Calculated properties

Crystal & System & Theory & Remark & Energy of the non-flat (heaped or upright) geometry referenced to the flat-lying geometry [eV] \\
\hline
Mg_4 on 2D hexagonal BN (monolayer) & unreacted adsorbed state & RPA@PBEsol//r2SCAN+rVV10 & a larger cell may hold a lower, longer shape; not checked against measurements; its convergence wasn't tested & -0.49 \\
Bi_5/TiC(100) (clean surface) & unreacted adsorbed state & r2SCAN+rVV10 & this method missed its lab check; a larger cell may hold a lower, longer shape & 1.16 \\
Fe_6 on hydroxylated m-HfO$_2$($\bar{1}$11) (2.3 terminal and 2.3 bridging OH groups per nm²) & unreacted adsorbed state & DFT-PBEsol & the same calculation in r2SCAN+rVV10 missed its lab check; rests on an intact structure that is metastable against reacting with the surface; the flat form isn't level & -1.66 \\
adsorbed Zn4 cluster on the basal plane of monolayer 1T-PtSe$_2$ & unreacted adsorbed state & DFT-PBEsol & the same calculation in r2SCAN+rVV10 missed its lab check; the flat form isn't level & 0.20 \\
Fe_3/GaAs(110) (clean surface) & unreacted adsorbed state & DFT-PBEsol & the same calculation in r2SCAN+rVV10 missed its lab check; an atom lies within the surface; rests on an intact structure that is metastable against reacting with the surface; its magnetic state differs between methods & 1.17 \\
manganese cluster (n = 3) on a monolayer MoTe$_2$ support & unreacted adsorbed state & DFT-PBEsol & the same calculation in r2SCAN+rVV10 missed its lab check; an atom lies within the surface; rests on an intact structure that is metastable against reacting with the surface; its magnetic state differs between methods & -1.55 \\
a 4-atom Au cluster on W(110), with half a layer of O in threefold hollows (2×1) & unreacted with the surface & r2SCAN+rVV10 & this method missed its lab check; a larger cell may hold a lower, longer shape; the flat form isn't level & -1.41 \\
supported Fe3 cluster on low-cristobalite SiO$_2$(101) covered with OSiMe3 at 2.4 groups/nm² and OH at 2.4 groups/nm² & unreacted adsorbed state & rev-vdW-DF2 & the same calculation in r2SCAN+rVV10 missed its lab check; may include a change of the surface itself; an atom lies within the surface; rests on an intact structure that is metastable against reacting with the surface & 0.15 \\
4-atom cobalt cluster supported on the bare (10$\bar{1}$0) surface of wurtzite ZnO & unreacted adsorbed state & r2SCAN+rVV10 & this method missed its lab check; rests on an intact structure that is metastable against reacting with the surface; the flat form isn't level & 0.22 \\
manganese cluster (n = 6) on a monolayer MoSe$_2$ support & unreacted adsorbed state & r2SCAN+rVV10 & this method missed its lab check; its magnetic state differs between methods; the flat form isn't level & -0.64 \\
4-atom Mg nucleus on a Rh(111) substrate & unreacted adsorbed state & r2SCAN+rVV10 & this method missed its lab check; the slab's magnetism may be an artefact & 1.95 \\
a 4-atom Sn cluster on bare RuO2(110) & unreacted with the surface & r2SCAN+rVV10 & this method missed its lab check; the slab's magnetism may be an artefact; the heaped form may be barely stable, or a saddle & 1.67 \\